Computed values

We ran strained cells' stresses (r2SCAN) on Ba2ZnSi2O7 in C2/c and found that its longitudinal modulus M passed to AMSET is 133 GPa.
When the mercury zinc telluride Hg2ZnTe3 in Cc, #9 is calculated with HSE06, the κ_L along a at 300 K (HSE06, BTE) is 1.34 W m-1 K-1, the lattice thermal conductivity along the b axis at 300 K from the Boltzmann transport equation with HSE06 is 1.02 W m-1 K-1, the lattice thermal conductivity along the c axis at 300 K (BTE, HSE06) is 1.18 W m-1 K-1, the thermal-conductivity-weighted median phonon mean free path at 300 K from HSE06 BTE calculations is 123.3 nm, the orientation-averaged phonon thermal conductivity at 300 K excluding phonon-isotope scattering (BTE with the HSE06 hybrid functional) is 1.18 W m-1 K-1 and the 4-phonon to total scattering rate ratio τ_4ph⁻¹/τ_tot⁻¹ for heat-carrying modes at 300 K (HSE06) is 27.6 %.
We ran r2SCAN, for one domain at 0 K on GeO2 in I-43m and found that its magnitude of the longitudinal piezoelectric coefficient d_33 along c is 0.0 pC/N.
When a (101)-oriented surface of magnesium aluminum telluride MgAl2Te4 in I-4, #82 is calculated with r2SCAN+rVV10, the surface energy σ is 0.58 J/m².
When HfGeO3 in R-3 is calculated with perturbation theory (r2SCAN), the electronic dielectric constant supplied to AMSET is 4.3.
When the manganese iron chromium oxide Mn2FeCr3O8 in R-3m, #166 is calculated with HSE06, on the structure from r2SCAN+U, of the electrons alone, at long wavelengths, the birefringence is 0.022 and the optical refractive index is 2.159.
We ran GGA-PBEsol on the (0001) surface of ZrAuGa in P-6m2 and found that its work function Φ is 3.06 eV.
When the gadolinium iron phosphide Gd2Fe12P7 in Pm, #6 is calculated with r²SCAN, the calculated band-gap energy is 0.00 eV.